Computed values

MACE-MPA-0 (machine-learned potential) run on Ti3Cu2O in P4_132, cubic finished: average volume per atom = 13 Å³/atom
SevenNet-0 (machine-learned potential) run on K5Rb3Th2Se8 in P1, triclinic finished: average volume per atom = 39 Å³/atom
GGA-PBEsol run on VCr3Pt12 in Im-3m, cubic finished: average volume per atom = 14 Å³/atom
PET-OMAD-S (machine-learned potential) run on CaRuGa2 in Pnma, orthorhombic finished: average volume per atom = 18 Å³/atom